Relaxed structures from a DFT study of K on Al's site in Al7BN8 (Cm)

They can include metastable forms and reference structures, such as a clean host or a free molecule. Learned potentials proposed many of the starting structures, and made any amorphous part.

A periodic cell (Al104B15KN120, charge +4, atomic moments summing to 1.4 μB), relaxed in r2SCAN with forces of up to 0.14 eV/Å left:
240
Lattice="9.7746 -9.1373 5.2844 -9.7746 -9.1373 -5.2844 4.8652 -9.1373 -10.5552" pbc="T T T"
K -1.567 -16.812 -13.213
Al -4.733 -16.724 -13.152
N -1.865 -19.694 -13.004
N 0.808 -21.335 -12.305
N 0.7 -18.24 -12.284
N -4.198 -15.192 -12.295
N 0.917 -15.069 -12.228
B -2.591 -18.796 -12.003
Al -2.646 -14.394 -11.889
N 2.966 -21.335 -10.688
N -1.923 -18.353 -10.709
N 2.979 -15.122 -10.672
N -1.908 -12.201 -10.686
N 3.16 -24.37 -10.566
Al 0.021 -18.296 -10.576
Al -4.935 -15.245 -10.554
Al 0.008 -12.149 -10.56
Al 0.125 -21.345 -10.547
N 3.143 -18.289 -10.537
N -1.758 -15.202 -10.548
Al 0.116 -15.199 -10.508
N 3.146 -12.131 -10.527
N 5.692 -25.77 -9.714
Al 2.474 -22.885 -9.672
N 5.466 -22.794 -9.658
N 0.602 -19.786 -9.654
N 0.592 -16.773 -9.68
Al 2.487 -16.782 -9.678
N -4.285 -16.735 -9.667
Al -2.42 -16.725 -9.67
N 5.476 -16.716 -9.663
N -4.236 -13.745 -9.675
N 5.498 -13.711 -9.654
N 0.631 -10.66 -9.661
Al 2.507 -10.636 -9.652
Al 2.487 -19.784 -9.639
N 5.501 -19.83 -9.649
N 0.606 -13.651 -9.63
Al 2.493 -13.581 -9.588
N 5.512 -10.585 -9.634
Al -2.357 -13.706 -9.5
Al 4.869 -22.838 -7.913
Al 0.065 -19.828 -7.868
Al 4.947 -19.783 -7.877
Al 0.066 -16.756 -7.883
Al 4.944 -16.769 -7.883
Al -4.824 -13.701 -7.87
Al 4.961 -13.711 -7.873
Al -4.824 -10.669 -7.872
Al 4.93 -10.717 -7.883
Al 0.084 -10.646 -7.891
N 3.008 -22.978 -7.813
N 7.971 -22.521 -7.81
N 7.918 -19.866 -7.807
N 3.033 -19.69 -7.812
N 3.029 -16.882 -7.847
N -1.851 -16.648 -7.845
N 7.913 -16.619 -7.821
N 7.926 -13.863 -7.826
Al 0.088 -13.709 -7.843
N 3.045 -13.569 -7.792
N -6.738 -10.772 -7.831
N 3.049 -10.787 -7.813
N -1.836 -10.556 -7.848
N 3.141 -7.519 -7.85
N -1.824 -13.833 -7.747
B -2.404 -9.182 -7.057
N 0.645 -21.338 -7.003
Al 2.478 -21.321 -6.986
N 5.718 -21.339 -7.029
N 10.445 -21.264 -6.99
B 7.374 -21.169 -7.04
N 0.818 -18.289 -7.049
B 2.445 -18.296 -7.028
N 5.535 -18.277 -7.013
N 10.608 -18.251 -7.024
Al 7.371 -18.235 -6.99
B 7.336 -15.255 -7.022
N -4.065 -15.239 -7.043
B -2.44 -15.244 -6.989
N 0.661 -15.245 -7.029
Al 2.499 -15.243 -7.026
N 5.704 -15.241 -7.038
N 10.423 -15.232 -7.003
Al 7.387 -12.296 -6.966
B -7.313 -12.161 -7.015
N -4.23 -12.185 -7.017
Al -2.389 -12.169 -6.982
N 0.836 -12.173 -7.033
B 2.461 -12.176 -7.005
N 5.555 -12.199 -7.004
N 5.766 -9.193 -6.995
N -4.049 -9.144 -7.041
N 0.692 -9.132 -7.045
Al 2.526 -9.138 -7.014
N -1.858 -9.233 -5.528
N 2.981 -18.297 -5.443
N 12.801 -18.233 -5.399
N -1.915 -15.256 -5.429
N 7.858 -15.246 -5.418
N -6.784 -12.176 -5.404
N 2.992 -12.178 -5.428
N 2.969 -6.09 -5.417
N 3.139 -21.335 -5.27
Al 5.006 -21.313 -5.262
Al 0.115 -18.295 -5.294
Al 4.88 -18.282 -5.297
N 8.023 -18.277 -5.272
Al 9.901 -18.258 -5.273
Al -0.018 -15.248 -5.32
N 3.136 -15.243 -5.307
Al 5.014 -15.245 -5.284
Al 9.756 -15.237 -5.293
Al -4.883 -12.183 -5.292
N -1.745 -12.213 -5.272
Al 0.122 -12.191 -5.292
Al 4.886 -12.207 -5.284
N -6.507 -9.254 -5.325
Al 0.042 -9.176 -5.334
Al -4.667 -9.144 -5.256
N 3.13 -9.147 -5.274
Al 0.16 -6.093 -5.28
N 8.016 -12.221 -5.249
Al 4.978 -9.156 -5.223
Al -2.233 -7.695 -4.58
Al 2.484 -16.75 -4.471
Al 2.485 -13.737 -4.476
N 0.613 -19.83 -4.382
Al 2.494 -19.837 -4.388
N 5.496 -19.775 -4.371
Al 7.371 -19.757 -4.379
Al -2.407 -16.8 -4.4
N 5.492 -16.785 -4.368
Al 7.377 -16.79 -4.378
N 0.611 -16.744 -4.406
N 10.399 -16.719 -4.368
Al 12.267 -16.711 -4.379
N -4.278 -13.693 -4.387
Al -2.403 -13.703 -4.399
N 0.613 -13.744 -4.413
N 5.491 -13.707 -4.361
Al 7.375 -13.716 -4.362
N 10.377 -13.748 -4.362
Al -2.357 -10.731 -4.383
N 0.621 -10.656 -4.384
N 5.502 -10.707 -4.362
Al -7.262 -10.622 -4.373
Al 2.498 -10.645 -4.382
N 0.606 -7.661 -4.405
Al 2.478 -7.66 -4.384
N 0.599 -4.546 -4.358
Al 2.479 -4.53 -4.37
Al 7.375 -10.778 -4.302
N -4.24 -10.701 -4.345
N -4.131 -7.612 -4.337
N -1.823 -7.903 -2.751
Al 0.044 -13.678 -2.655
N -1.84 -16.88 -2.556
Al 0.056 -16.792 -2.641
Al 9.844 -16.761 -2.6
Al 4.97 -16.746 -2.593
N 3.013 -16.578 -2.598
N 3.011 -13.9 -2.599
Al 4.958 -13.76 -2.585
Al -4.798 -13.729 -2.607
Al 9.836 -13.711 -2.586
N -1.85 -13.628 -2.55
Al 0.112 -10.709 -2.608
Al 4.948 -10.674 -2.579
Al -4.757 -10.649 -2.573
Al 0.052 -7.673 -2.63
Al 4.949 -7.638 -2.587
Al -3.657 -7.535 -2.565
Al 0.111 -4.57 -2.573
N 7.926 -16.872 -2.538
N 7.908 -13.603 -2.517
N -1.81 -10.941 -2.538
N 7.923 -10.816 -2.503
N 3.036 -10.58 -2.537
N 3.034 -7.761 -2.547
N -1.834 -4.618 -2.453
N 3.035 -4.453 -2.536
B 2.342 -15.237 -2.235
N 0.86 -15.228 -1.854
N 10.624 -15.241 -1.754
B -2.406 -12.241 -1.759
N 0.828 -9.169 -1.757
N 0.621 -6.133 -1.759
N 0.688 -18.254 -1.734
Al 2.519 -18.245 -1.705
Al -2.386 -15.252 -1.73
N 5.493 -15.254 -1.654
Al 7.363 -15.236 -1.702
B 12.227 -15.195 -1.721
N 0.667 -12.223 -1.737
Al 2.495 -12.229 -1.724
N 5.689 -12.216 -1.746
B 7.331 -12.216 -1.713
Al -2.285 -9.382 -1.694
B 2.449 -9.162 -1.734
N 5.54 -9.153 -1.737
Al 7.379 -9.151 -1.721
Al 2.482 -6.118 -1.734
N 0.839 -3.032 -1.741
Al -2.36 -2.913 -1.688
B -2.472 -5.57 -1.454
Al 0.145 -15.141 -0.084
N 7.853 -12.205 -0.111
N 2.979 -9.153 -0.146
Al 0.053 -18.243 -0.03
N 8.06 -15.226 0.008
Al -0.008 -12.162 -0.03
N 3.14 -12.243 0.004
Al 5.024 -12.21 0.012
Al 9.755 -12.191 -0.004
Al 0.163 -9.141 0.008
Al 4.88 -9.148 -0.02
N 8.016 -9.148 -0.002
Al 0.035 -6.07 -0.021
N 3.125 -6.101 -0.011
Al 5.004 -6.101 -0.001
Al 0.161 -3.016 0.015
Al 4.88 -15.308 0.096
N 2.245 -16.523 0.44
N 2.945 -15.366 0.432
N 5.5 -13.762 0.93
Al 7.387 -13.757 0.915
Al 2.515 -10.701 0.879
N 5.492 -10.651 0.906
Al 7.379 -10.63 0.894
Al 2.501 -7.588 0.889
N 5.49 -7.65 0.9
Al 2.515 -4.607 0.887
Al 2.452 -13.634 0.998
Al 4.989 -13.609 2.687
Al 4.982 -10.627 2.688
Al 9.879 -10.636 2.683
N 7.959 -10.484 2.735
Al 4.966 -7.596 2.68
B 7.375 -9.098 3.517

A periodic cell (Al104B15KN120, charge -1, atomic moments summing to 0.7 μB), relaxed in r2SCAN with forces of up to 0.15 eV/Å left:
240
Lattice="9.7746 -9.1373 5.2844 -9.7746 -9.1373 -5.2844 4.8652 -9.1373 -10.5552" pbc="T T T"
N -1.692 -20.089 -13.338
Al 0.047 -22.864 -13.127
Al -4.947 -16.686 -13.069
Al 0.043 -13.705 -13.14
Al 0.056 -16.786 -13.043
N -1.748 -16.821 -12.559
N 0.866 -21.365 -12.276
N 0.642 -18.348 -12.267
N 0.81 -15.223 -12.272
N -4.251 -15.197 -12.248
Al -2.408 -15.139 -12.155
B -2.52 -17.842 -11.881
N 2.976 -21.303 -10.656
N 2.967 -15.224 -10.669
N -1.923 -12.167 -10.673
N 3.032 -24.284 -10.569
Al -0.036 -18.273 -10.552
Al -0.025 -12.182 -10.552
Al 4.887 -24.365 -10.507
Al 0.122 -21.309 -10.541
Al 4.869 -21.322 -10.543
N -1.959 -18.254 -10.51
N 3.117 -18.264 -10.526
Al -4.916 -15.2 -10.527
Al 0.092 -15.214 -10.515
Al 4.864 -15.226 -10.543
N 3.125 -12.186 -10.534
N -1.779 -15.149 -10.421
N 5.532 -10.62 -9.654
N 4.883 -25.944 -9.592
Al 2.445 -22.844 -9.634
N 5.47 -22.836 -9.63
N 0.598 -19.762 -9.628
Al 2.48 -19.753 -9.64
N 5.478 -19.817 -9.626
N 0.59 -16.77 -9.633
Al 2.474 -16.776 -9.643
N -4.29 -16.693 -9.598
N 5.478 -16.722 -9.626
N -4.291 -13.702 -9.617
Al -2.415 -13.673 -9.581
N 0.61 -13.67 -9.628
Al 2.486 -13.672 -9.639
N 5.496 -13.727 -9.629
N 0.592 -10.693 -9.63
Al 2.464 -10.7 -9.646
Al -2.409 -16.642 -9.536
Al 4.931 -22.841 -7.853
Al 0.063 -19.799 -7.853
Al 4.941 -19.776 -7.851
Al 9.812 -19.822 -7.852
Al 9.818 -16.754 -7.854
N -6.724 -10.846 -7.878
Al -4.802 -10.669 -7.872
Al 0.066 -10.64 -7.855
N 3.014 -22.955 -7.797
N 7.903 -22.715 -7.806
N 7.899 -19.931 -7.787
N 3.024 -19.658 -7.794
N 3.025 -16.869 -7.797
Al 4.948 -16.758 -7.847
Al 0.073 -16.724 -7.845
N 7.909 -16.661 -7.799
N 7.905 -13.934 -7.773
N -1.84 -13.803 -7.759
Al -4.827 -13.686 -7.845
Al 0.077 -13.697 -7.848
Al 4.963 -13.679 -7.847
N 3.049 -13.57 -7.81
N 3.082 -10.713 -7.829
Al 5.036 -10.612 -7.846
N -1.842 -10.524 -7.799
N -1.843 -16.6 -7.737
N 2.942 -7.438 -7.685
N -4.015 -9.122 -7.061
N 0.648 -21.306 -6.985
Al 2.486 -21.315 -6.991
N 5.69 -21.311 -7.012
B 7.321 -21.304 -7.004
N 10.408 -21.33 -6.986
N 0.814 -18.262 -7.009
B 2.443 -18.256 -6.999
N 5.535 -18.271 -6.984
Al 7.379 -18.281 -6.965
N 10.553 -18.292 -7.026
B 7.353 -15.25 -7.005
N -4.064 -15.211 -6.996
B -2.426 -15.213 -6.955
N 0.666 -15.214 -6.986
Al 2.509 -15.211 -6.979
N 5.699 -15.234 -7.013
N 10.407 -15.245 -7.003
B -7.31 -12.268 -7.038
Al 7.405 -12.254 -7.006
N -4.219 -12.174 -6.998
Al -2.378 -12.162 -6.962
N 0.835 -12.161 -7.024
N 5.557 -12.156 -6.997
B 2.478 -12.144 -7.002
B -2.408 -9.118 -7.035
N 0.64 -9.138 -6.976
Al 2.475 -9.124 -6.953
N 5.747 -9.027 -6.927
N 12.664 -18.343 -5.461
N -6.771 -12.307 -5.511
N 2.984 -12.13 -5.497
N -6.412 -9.589 -5.543
N 2.972 -18.256 -5.392
N 7.896 -15.252 -5.391
N -1.9 -15.222 -5.377
N -1.912 -9.118 -5.387
N 2.962 -6.074 -5.366
N 3.127 -21.324 -5.271
Al 5.004 -21.307 -5.255
Al 0.119 -18.27 -5.255
Al 4.874 -18.263 -5.271
Al 14.535 -18.323 -5.292
Al 9.808 -15.253 -5.26
Al 0.001 -15.217 -5.268
N 3.146 -15.21 -5.251
Al 5.03 -15.216 -5.254
Al -4.865 -12.193 -5.276
N -1.708 -12.192 -5.255
Al 0.16 -12.182 -5.256
Al 4.884 -12.182 -5.28
N 8.025 -12.165 -5.263
Al -4.597 -9.208 -5.29
Al -0.011 -9.124 -5.262
N 8.033 -18.265 -5.245
Al 9.93 -18.258 -5.24
N 3.119 -9.12 -5.227
Al 4.981 -9.117 -5.187
Al 0.087 -6.089 -5.245
N 0.61 -19.819 -4.361
Al 2.486 -19.832 -4.41
N 5.503 -19.761 -4.365
Al 7.387 -19.748 -4.362
Al -2.397 -16.784 -4.361
Al 7.387 -16.777 -4.359
Al 2.484 -16.688 -4.362
Al 12.445 -16.715 -4.351
N 0.644 -13.732 -4.358
Al 2.53 -13.653 -4.427
N 5.572 -13.676 -4.405
Al 7.428 -13.683 -4.381
Al -7.243 -10.843 -4.438
N -4.142 -10.73 -4.381
Al -2.306 -10.706 -4.353
N 0.591 -4.54 -4.353
Al 2.472 -4.532 -4.372
N 5.49 -16.771 -4.349
N 0.606 -16.725 -4.348
N 10.462 -16.732 -4.342
N -4.262 -13.687 -4.347
Al -2.373 -13.665 -4.349
N 10.348 -13.717 -4.338
N 5.465 -10.685 -4.332
Al 7.345 -10.723 -4.319
N 0.618 -10.63 -4.346
Al 2.506 -10.628 -4.346
N -4.372 -7.616 -4.338
Al -2.44 -7.577 -4.349
N 0.596 -7.626 -4.342
Al 2.476 -7.627 -4.343
K -7.343 -7.973 -4.213
N 3.205 -13.363 -2.793
Al 0.033 -16.798 -2.58
Al 9.882 -16.751 -2.584
Al 4.962 -16.722 -2.57
Al 0.141 -13.709 -2.569
Al 9.826 -13.68 -2.561
Al 4.988 -13.637 -2.634
Al -4.757 -10.741 -2.63
Al 0.093 -10.674 -2.559
Al 4.93 -10.644 -2.551
Al 0.048 -7.603 -2.567
Al 0.05 -4.589 -2.579
N -1.86 -16.888 -2.523
N 7.949 -16.867 -2.521
N 3.009 -16.66 -2.475
N -1.793 -13.592 -2.524
N 7.924 -13.569 -2.51
N -1.808 -10.792 -2.505
N 7.927 -10.777 -2.495
N 3.017 -10.417 -2.486
N 3.031 -7.708 -2.507
Al 4.939 -7.606 -2.542
N -1.874 -7.496 -2.515
N -1.861 -4.702 -2.521
N 3.027 -4.469 -2.545
Al 2.478 -18.369 -1.81
N 0.653 -18.302 -1.707
N 0.813 -15.307 -1.694
Al -2.402 -15.221 -1.727
N 5.538 -15.195 -1.746
Al 7.381 -15.218 -1.708
N 10.555 -15.203 -1.703
B 12.182 -15.234 -1.68
B -2.402 -12.209 -1.7
N 0.68 -12.187 -1.695
N 5.747 -12.152 -1.714
B 7.337 -12.164 -1.695
Al 2.527 -12.097 -1.724
Al -2.385 -9.164 -1.697
N 0.81 -9.121 -1.725
B 2.459 -9.117 -1.725
N 5.542 -9.124 -1.702
Al 7.38 -9.132 -1.681
B -2.443 -6.085 -1.705
N 0.644 -6.09 -1.708
Al 2.485 -6.091 -1.693
Al -2.392 -3.055 -1.704
N 0.816 -3.066 -1.744
B 2.338 -15.544 -1.506
N 2.99 -15.097 -0.296
N 7.866 -12.187 -0.098
N 2.979 -9.129 -0.099
Al 4.837 -15.232 -0.039
N 7.982 -15.234 0.038
N 3.132 -12.157 0.025
Al 5.003 -12.19 0.02
Al 9.755 -12.182 0.011
Al 0.128 -9.131 0.028
Al 4.875 -9.139 0.014
N 8.02 -9.141 0.041
N 3.141 -6.116 0.026
Al 5.017 -6.094 0.041
Al 0.132 -3.05 0.022
N 5.473 -13.75 0.919
Al 2.482 -13.68 0.86
Al 7.355 -13.74 0.92
Al 2.493 -10.685 0.92
N 5.492 -10.642 0.927
Al 7.37 -10.636 0.917
Al 2.494 -7.596 0.923
N 5.503 -7.645 0.926
Al 2.512 -4.642 0.93
Al 9.83 -10.679 2.697
N 7.92 -10.563 2.745
B 7.306 -9.173 3.569

A periodic cell (Al104B15KN120, charge +1, atomic moments summing to 0.7 μB), relaxed in r2SCAN:
240
Lattice="9.7746 -9.1373 5.2844 -9.7746 -9.1373 -5.2844 4.8652 -9.1373 -10.5552" pbc="T T T"
N -1.467 -15.932 -13.54
Al 0.075 -19.771 -13.138
Al -4.854 -16.739 -13.123
Al 0.076 -13.65 -13.126
N -1.887 -19.683 -13.032
N 0.804 -21.308 -12.291
N 0.617 -18.221 -12.302
N -4.213 -15.227 -12.285
N 0.903 -15.164 -12.284
Al -2.398 -14.988 -12.239
B -2.582 -18.707 -12.07
N 2.975 -21.307 -10.68
N -1.94 -18.333 -10.72
N 2.996 -15.223 -10.662
N 3.028 -24.268 -10.599
Al -0.012 -18.273 -10.583
Al -4.898 -15.222 -10.561
N -1.748 -15.226 -10.552
Al 0.141 -15.213 -10.556
N -1.918 -12.122 -10.608
Al 4.849 -24.323 -10.545
Al 0.102 -21.321 -10.542
Al 4.874 -21.33 -10.545
N 3.122 -18.273 -10.544
Al -0.02 -12.158 -10.549
N 3.143 -12.183 -10.532
N 0.594 -19.765 -9.66
Al 2.482 -19.757 -9.658
N 0.592 -16.777 -9.665
Al 2.486 -16.781 -9.661
N -4.28 -16.73 -9.655
Al -2.41 -16.715 -9.674
Al 2.492 -13.667 -9.654
Al 2.459 -10.705 -9.66
N 5.5 -10.634 -9.65
N 4.892 -25.927 -9.642
N 5.545 -22.857 -9.638
Al 2.434 -22.838 -9.646
N 5.503 -19.836 -9.632
N 5.494 -16.741 -9.636
N -4.269 -13.728 -9.648
Al -2.387 -13.715 -9.632
N 0.606 -13.67 -9.645
N 5.494 -13.741 -9.633
N 0.598 -10.676 -9.628
Al 0.077 -19.808 -7.873
Al 9.836 -19.787 -7.852
Al 4.952 -16.76 -7.861
Al 0.063 -16.741 -7.883
Al 9.825 -16.733 -7.867
Al -4.811 -13.69 -7.867
Al 0.07 -13.713 -7.869
Al 4.948 -13.705 -7.864
N -6.722 -10.853 -7.901
Al -4.81 -10.668 -7.86
Al 4.928 -10.703 -7.893
Al 0.07 -10.641 -7.86
N 3.041 -22.951 -7.831
Al 4.93 -22.842 -7.85
Al 4.952 -19.766 -7.85
N 7.922 -19.837 -7.788
N 3.029 -19.655 -7.818
N 3.031 -16.876 -7.821
N -1.851 -16.639 -7.838
N 7.91 -16.602 -7.797
N -1.847 -13.831 -7.802
N 7.92 -13.841 -7.812
N 3.031 -13.57 -7.809
N 3.032 -10.773 -7.814
N -1.838 -10.52 -7.791
N 3.005 -7.468 -7.691
N 7.912 -22.45 -7.61
N 0.67 -21.316 -7.015
Al 2.51 -21.321 -7.007
N 5.677 -21.287 -7
N 10.442 -21.281 -6.969
N 0.818 -18.272 -7.039
B 2.455 -18.282 -7.035
N 5.543 -18.256 -6.984
N 10.574 -18.261 -7.03
Al 7.387 -18.229 -6.96
N -4.063 -15.229 -7.032
B -2.438 -15.215 -7.011
N 0.654 -15.232 -7.015
Al 2.494 -15.229 -7.02
N 5.703 -15.229 -7.015
B 7.347 -15.244 -7.005
N 10.395 -15.22 -7.011
Al 7.368 -12.256 -6.977
B -7.307 -12.224 -7.018
N -4.225 -12.18 -6.999
Al -2.387 -12.171 -6.988
N 0.827 -12.181 -7.024
B 2.448 -12.179 -7.022
N 5.534 -12.191 -6.997
B -2.399 -9.15 -7.016
N 5.737 -9.192 -6.994
N -4.016 -9.135 -7.043
N 0.662 -9.14 -6.995
Al 2.487 -9.139 -6.966
B 7.348 -21.219 -6.919
N 12.675 -18.343 -5.468
N 2.99 -18.288 -5.431
N -1.91 -15.228 -5.425
N 7.876 -15.232 -5.398
N -6.794 -12.238 -5.41
N 2.99 -12.175 -5.416
N -6.451 -9.407 -5.449
N -1.846 -9.172 -5.415
N 2.981 -6.093 -5.374
N 3.138 -21.337 -5.285
Al 0.121 -18.278 -5.286
Al 4.891 -18.268 -5.27
Al 14.546 -18.334 -5.304
Al -0.018 -15.233 -5.304
N 3.136 -15.232 -5.293
Al 5.018 -15.234 -5.264
Al 9.798 -15.247 -5.269
Al -4.898 -12.171 -5.284
N -1.736 -12.188 -5.271
Al 0.127 -12.179 -5.275
Al 4.885 -12.192 -5.275
N 7.998 -12.198 -5.254
Al -4.679 -9.18 -5.276
Al 0.028 -9.157 -5.282
Al 0.155 -6.09 -5.256
Al 5.013 -21.304 -5.249
N 8.04 -18.245 -5.24
Al 9.938 -18.246 -5.244
N 3.129 -9.155 -5.238
Al 4.985 -9.147 -5.225
Al 2.486 -16.748 -4.464
Al 2.484 -13.723 -4.464
Al 2.499 -19.85 -4.418
N 0.621 -19.813 -4.378
N 5.502 -19.757 -4.352
Al -2.395 -16.779 -4.385
Al 7.391 -16.769 -4.353
N 0.615 -16.731 -4.385
N 10.475 -16.717 -4.352
Al 12.467 -16.715 -4.361
N -4.274 -13.68 -4.376
Al -2.403 -13.668 -4.396
N 0.614 -13.735 -4.382
Al 7.389 -13.698 -4.358
Al -2.357 -10.703 -4.363
Al -7.257 -10.628 -4.42
N -4.075 -7.669 -4.39
Al 2.5 -7.653 -4.356
Al -2.245 -7.623 -4.377
N 0.62 -7.648 -4.353
N 0.62 -4.533 -4.36
Al 2.503 -4.535 -4.369
Al 7.384 -19.72 -4.336
N 5.497 -16.763 -4.336
N 5.495 -13.692 -4.344
N 10.343 -13.717 -4.346
N -4.222 -10.72 -4.331
N 0.627 -10.654 -4.346
N 5.498 -10.696 -4.35
Al 7.37 -10.743 -4.319
Al 2.499 -10.646 -4.35
Al -4.619 -7.525 -2.655
Al 0.048 -16.806 -2.615
Al 9.888 -16.757 -2.595
Al 4.977 -16.736 -2.553
N 3.002 -16.581 -2.582
N 3.006 -13.898 -2.575
Al -4.807 -13.708 -2.598
Al 0.037 -13.665 -2.619
Al 4.974 -13.739 -2.566
Al 9.841 -13.697 -2.565
N -1.855 -13.56 -2.553
Al 0.086 -10.674 -2.569
Al 4.958 -10.663 -2.568
Al 0.104 -7.611 -2.564
Al 4.968 -7.629 -2.581
Al 0.121 -4.583 -2.569
N 7.953 -16.853 -2.519
N -1.84 -16.85 -2.55
N 7.915 -13.585 -2.507
N -1.831 -10.779 -2.512
N 7.934 -10.793 -2.517
N 3.05 -10.587 -2.51
N 3.053 -7.764 -2.52
N -1.797 -7.49 -2.509
N -1.772 -4.679 -2.493
N 3.048 -4.465 -2.527
B 2.316 -15.229 -2.276
Al 2.527 -18.419 -1.768
Al -2.42 -15.211 -1.754
N 0.854 -15.23 -1.806
N 0.684 -18.282 -1.717
B 12.209 -15.278 -1.684
Al 7.398 -15.235 -1.684
N 10.6 -15.222 -1.722
B -2.425 -12.169 -1.725
N 0.662 -12.203 -1.71
Al 2.494 -12.216 -1.681
N 5.702 -12.196 -1.735
B 7.364 -12.202 -1.708
N 0.846 -9.151 -1.728
Al -2.374 -9.124 -1.715
B 2.465 -9.142 -1.701
N 5.552 -9.145 -1.726
Al 7.391 -9.137 -1.714
N 0.691 -6.1 -1.709
Al 2.524 -6.11 -1.704
B -2.372 -6.039 -1.697
Al -2.361 -3.036 -1.703
N 0.847 -3.046 -1.744
N 5.51 -15.227 -1.631
N 7.91 -12.162 -0.145
N 2.997 -9.147 -0.129
N 8.056 -15.215 0.032
N 3.17 -12.224 0.042
Al 5.065 -12.173 0.033
Al 9.799 -12.171 -0.014
Al 0.137 -9.147 0.023
Al 4.897 -9.131 -0.006
N 8.025 -9.128 0.009
Al 0.021 -6.1 0.004
N 3.149 -6.115 0.019
Al 5.019 -6.09 0.014
Al 0.156 -3.059 0.014
K 2.277 -16.506 0.092
Al 5.178 -15.215 0.186
Al 7.511 -13.696 0.944
Al 2.524 -10.673 0.92
N 5.511 -10.618 0.918
Al 7.394 -10.622 0.899
Al 2.507 -7.591 0.913
N 5.503 -7.636 0.911
Al 2.507 -4.625 0.9
N 5.672 -13.623 0.974
N 3.595 -15.074 1.208
Al 2.526 -13.519 1.173
Al 9.857 -10.662 2.685
N 7.943 -10.543 2.733
B 7.311 -9.177 3.567
